At the PBEsol on r²SCAN+rVV10 geometries level, a short-circuited Mo(110)/Hf$_{0.5}$Zr$_{0.5}$O$_{2}$(001)/Mo(110) capacitor with a polar Pca2_1 film (8-cation-plane ordered alloy film, ε$_{biaxial}$ = +1%, Mo (bcc) strained to match, abrupt contacts, single-domain state, P vs. cubic fluorite) (remark: the same calculation in r2SCAN+rVV10 missed its lab check; includes any change in the interface's bonding) shows a change in the electron barrier on polarization switching (pointing away from the electrode minus toward it) of 0.34 eV.
At the PW6B95-D3(BJ)//ωB97X-D3(BJ) level, the gas-phase reaction MoO2Br2 + HOSiH2OSiH2OH → MoO2(OSiH2OSiH2OH)Br + HBr (second reactant: a molecular model of a pair of neighbouring silanols; surface modeled: silica) (remark: not checked against measurements; the new group bends back onto the metal, which a surface may not allow) shows a reaction enthalpy at 298 K of -8.8 kJ/mol.